DFT results

r2SCAN on HSE06 geometries run on 4H-SiC (P63mc), interstitial Si, 4H polytype, charge -1, spin 1/2, about C1 symmetry, nucleus: C with 4 Si at 1.87 to 1.92 Å, 2.66 Å from the atom with the most spin (remark: this charge is never the stable one) finished: spin density integrated over the atom's Voronoi cell = 0.045 electrons
PBEsol on HSE06 geometries run on diamond cubic Si (Fd-3m), Ti on a lattice site, charge -1, spin 1/2, about D2d symmetry, nucleus: Si with 4 Si at 2.35 to 2.36 Å, 7.71 Å from the atom with the most spin, mean of 4 alike (remark: sensitive to the k-mesh) finished: spin density integrated over the atom's Voronoi cell = 0.000 electrons
r2SCAN on HSE06 geometries run on beta-Si₃N₄, Y replacing Si, charge -2, spin 1/2, about Cs symmetry, nucleus: Y with 5 N at 2.11 to 2.75 Å, part of the defect and with the most spin (remark: this charge is never the stable one) finished: spin density integrated over the atom's Voronoi cell = 0.229 electrons
PBEsol on HSE06 geometries run on m-HfO₂, complex formed by F replacing O and F replacing O, charge -1, spin 1/2, on the O site with 3 Hf at a mean 2.08 Å and the O site with 3 Hf at a mean 2.08 Å, about C1 symmetry, nucleus: Hf with 6 O at 2.03 to 2.34 Å, 3.08 Å from the atom with the most spin finished: spin density integrated over the atom's Voronoi cell = 0.151 electrons
PBEsol on HSE06 geometries run on zinc-blende Si₀.₅Ge₀.₅, Si interstitial, an ordered alloy, charge -1, spin 1/2, about C1 symmetry, nucleus: Si with 1 Si at 2.35 Å and 3 Ge at 2.41 Å, 4.34 Å from the atom with the most spin (remark: the state is in doubt; probably depends on the cell's size) finished: spin density integrated over the atom's Voronoi cell = 0.030 electrons
PBEsol on HSE06 geometries run on diamond (C), Cu on a lattice site, charge +1, spin 1, about C3v symmetry, nucleus: Cu with 7 C at 1.79 to 2.48 Å, part of the defect and with the most spin finished: spin density integrated over the atom's Voronoi cell = 0.406 electrons
PBEsol on HSE06 geometries run on alpha-quartz SiO2 (P3221), interstitial O, charge +1, spin 1/2, about C1 symmetry, nucleus: Si with 4 O at 1.60 to 1.64 Å, 3.92 Å from the atom with the most spin finished: spin density integrated over the atom's Voronoi cell = 0.000 electrons
DD-PBE0 on HSE06 geometries run on wurtzite GaN (P63mc), Ga on N's site, charge +3, spin 1/2, about Cs symmetry, nucleus: Ga with 2 N at 2.13 Å and 3 Ga at 2.38 to 2.39 Å, part of the defect and with the most spin (remark: this charge is never the stable one) finished: spin density integrated over the atom's Voronoi cell = 0.320 electrons
r2SCAN on HSE06 geometries run on ordered Hf₀.₅Zr₀.₅O₂ (Pc), La replacing Zr, polar orthorhombic phase, Hf and Zr in alternate (001) planes, charge +1, spin 1, about C1 symmetry, nucleus: Hf with 7 O at 2.02 to 2.31 Å, 5.14 Å from the atom with the most spin (remark: a lower, rearranged state exists; the defect's images may have set the spin's place) finished: spin density integrated over the atom's Voronoi cell = -0.011 electrons
PBEsol on HSE06 geometries run on InGaZnO4 (P2/m), Si on Ga's site next to a vacancy of In, Ga and Zn ordered in rows, charge -1, spin 1/2, on the In site with 6 O at a mean 2.19 Å, about C1 symmetry, nucleus: In with 6 O at 2.13 to 2.23 Å, 5.1 Å from the atom with the most spin finished: spin density integrated over the atom's Voronoi cell = 0.000 electrons
r2SCAN on HSE06 geometries run on Si₂N₂O (Cmc2₁), complex formed by B replacing Si and a H interstitial, charge -1, spin 1/2, about C1 symmetry, nucleus: Si with 1 O at 1.64 Å and 3 N at 1.71 to 1.74 Å, 2.82 Å from the atom with the most spin (remark: this charge is never the stable one) finished: spin density integrated over the atom's Voronoi cell = -0.001 electrons